Simulation summary

crystal & case & theory & remark & ¹⁷O quadrupolar coupling constant C_Q [MHz] \\
\hline
low-density amorphous InGaZnO$_{4}$ (5.53 g/cm³) & O atom (bonded to 1 In, 1 Ga and 1 Zn at 1.86 to 2.08 Å), defect-free, melt-quenched sample 6 & HSE06 on r2SCAN geometries & such values missed their lab check; a learned potential made the glass & 5.14 \\